Cs3CoO2 (Pnma) by r2SCAN+rVV10 => mean net atomic charge of Cs from Bader analysis 0.75 e, mean net atomic charge of Co from Bader analysis 0.37 e, mean net atomic charge of O from Bader analysis -1.31 e
Sc3S (Cmcm) by DFT-r2SCAN => mean net atomic charge of Sc from Bader analysis 0.60 e
Cs2Ce4Cu4S9 (C2/m) by DFT-r2SCAN => mean net atomic charge of Cs from Bader analysis 0.80 e, mean net atomic charge of Ce from Bader analysis 1.84 e, mean net atomic charge of Cu from Bader analysis 0.45 e, mean net atomic charge of S from Bader analysis -1.19 e
Ce5Sb3 (P6_3/mcm) by r2SCAN+rVV10 => mean net atomic charge of Ce from Bader analysis 1.07 e, mean net atomic charge of Sb from Bader analysis -1.71 e
Cs2Cr2USe6 (C2/m) by r2SCAN+rVV10 => mean net atomic charge of Cs from Bader analysis 0.79 e, mean net atomic charge of Cr from Bader analysis 1.26 e, mean net atomic charge of U from Bader analysis 1.98 e, mean net atomic charge of Se from Bader analysis -1.01 e
Ca2CuAl7 (P-4m2) by DFT-r2SCAN => mean net atomic charge of Al from Bader analysis -0.23 e
Ce2PdIn8 (P4/mmm) by DFT-r2SCAN => mean net atomic charge of Ce from Bader analysis 1.21 e, mean net atomic charge of Pd from Bader analysis -0.89 e, mean net atomic charge of In from Bader analysis -0.19 e
Mg3Mo2Al18 (Fd-3m) by DFT-r2SCAN => mean net atomic charge of Al from Bader analysis 0.26 e
Co(CO3)(O2) (P1) by r2SCAN+U+rVV10 => mean net atomic charge of Co from Bader analysis 1.46 e, mean net atomic charge of C from Bader analysis 2.35 e, mean net atomic charge of O from Bader analysis -0.76 e
Sr2Al (C2/m) by DFT-r2SCAN => mean net atomic charge of Sr from Bader analysis 0.93 e, mean net atomic charge of Al from Bader analysis -1.86 e
Cs2RbPdO2 (Pnnm) by r2SCAN+rVV10 => mean net atomic charge of Cs from Bader analysis 0.75 e, mean net atomic charge of Rb from Bader analysis 0.81 e, mean net atomic charge of Pd from Bader analysis 0.08 e, mean net atomic charge of O from Bader analysis -1.19 e
CoPd9Zn2 (P4/mmm) by DFT-r2SCAN => mean net atomic charge of Co from Bader analysis 0.60 e, mean net atomic charge of Pd from Bader analysis -0.19 e, mean net atomic charge of Zn from Bader analysis 0.57 e
TiMn (Fd-3m) by DFT-r2SCAN => mean net atomic charge of Ti from Bader analysis 0.66 e, mean net atomic charge of Mn from Bader analysis -0.66 e
VRh4Ge2 (R-3m) by DFT-r2SCAN => mean net atomic charge of V from Bader analysis 1.25 e, mean net atomic charge of Rh from Bader analysis -0.50 e, mean net atomic charge of Ge from Bader analysis 0.37 e
NiPd6Pt2 (C2/m) by DFT-r2SCAN => mean net atomic charge of Ni from Bader analysis 0.52 e, mean net atomic charge of Pd from Bader analysis 0.00 e, mean net atomic charge of Pt from Bader analysis -0.26 e